gaseous ZrCl4(thf)⁻, doublet, anion of: tetrachloro(tetrahydrofuran)zirconium | ωB97X-D3(BJ) | zero-point vibrational energy (ZPVE) 3.373 eV
gaseous InMe(O2CH)⁻, singlet, anion of: (formato)(methyl)indium | ωB97X-D3(BJ) | zero-point vibrational energy (ZPVE) 1.533 eV
gaseous In(O2CH)2⁺, singlet, cation of: bis(formato)indium | ωB97X-D3(BJ) | zero-point vibrational energy (ZPVE) 1.321 eV
gaseous TaCl5(OH2)⁻, doublet, anion of: aquapentachlorotantalum | ωB97X-D3(BJ) | zero-point vibrational energy (ZPVE) 0.853 eV
gaseous GeH3(NiPr2), name: (diisopropylamino)germane | ωB97X-D3(BJ) | zero-point vibrational energy (ZPVE) 5.991 eV
gaseous Hf(NH2)2⁻, doublet, anion of: diamidohafnium | ωB97X-D3(BJ) (remark: more diffuse functions might bind the anion more) | zero-point vibrational energy (ZPVE) 1.247 eV | lowest harmonic vibrational wavenumber 94 cm-1 | highest harmonic frequency 3648 cm-1
gaseous MoOF4, name: tetrafluorooxomolybdenum | ωB97X-D3(BJ) | zero-point vibrational energy (ZPVE) 0.360 eV | lowest harmonic vibrational wavenumber 95 cm-1 | highest harmonic frequency 1159 cm-1
gaseous ZrClBr⁻, doublet, anion of: bromochlorozirconium | ωB97X-D3(BJ) (remark: a ground state's spin is unsure) | zero-point vibrational energy (ZPVE) 0.040 eV
gaseous ZnMeBr, name: bromo(methyl)zinc | ωB97X-D3(BJ) | zero-point vibrational energy (ZPVE) 0.996 eV | lowest harmonic vibrational wavenumber 111 cm-1 | highest harmonic frequency 3153 cm-1
gaseous MoCp(OMe)⁺, quartet, cation of: (cyclopentadienyl)(methoxo)molybdenum | ωB97X-D3(BJ) | zero-point vibrational energy (ZPVE) 3.480 eV
gaseous CrS2⁻, quartet, anion of: chromium disulfide | ωB97X-D3(BJ) | zero-point vibrational energy (ZPVE) 0.064 eV
gaseous Re(OH)4⁻, triplet, anion of: tetrahydroxorhenium | ωB97X-D3(BJ) (remark: a ground state's spin is unsure) | zero-point vibrational energy (ZPVE) 1.443 eV
gaseous FeCpCl⁺, quartet, cation of: chloro(cyclopentadienyl)iron | ωB97X-D3(BJ) (remark: a ground state's spin is unsure) | zero-point vibrational energy (ZPVE) 2.270 eV
gaseous NHF2, name: difluoroamine | ωB97X-D3(BJ) | zero-point vibrational energy (ZPVE) 0.544 eV
gaseous SbCl2⁻, singlet, anion of: antimony dichloride | ωB97X-D3(BJ) (remark: a ground state's spin is unsure) | zero-point vibrational energy (ZPVE) 0.045 eV
gaseous In(vinyl), name: vinylindium | ωB97X-D3(BJ) | zero-point vibrational energy (ZPVE) 1.097 eV | lowest harmonic vibrational wavenumber 151 cm-1 | highest harmonic frequency 3151 cm-1